Computed values

| Compound | Space group | System | Functional | Remark | Smallest-magnitude principal value of the ¹⁹F hyperfine tensor [MHz] | Intermediate-magnitude principal value of the ¹⁹F hyperfine tensor [MHz] | Largest-magnitude ¹⁹F HFC tensor principal component [MHz] | Core spin-polarization component of the ¹⁹F isotropic HFCC [MHz] |
|---|---|---|---|---|---|---|---|---|
| rutile titania | P4_2/mnm, no. 136 | F_{O}–Mg_{Ti}, charge 0, spin 1/2, about C1 symmetry, nucleus: F with 1 Mg at 2.01 Å and 2 Ti at 2.09 to 2.11 Å, part of the defect, 2.6 Å from the atom with the most spin | HSE06 | this charge is never the stable one; in a test radical the isotropic part was over 25% off the all-electron value | -6.18 | -9.63 | -13.2 | 0.33 |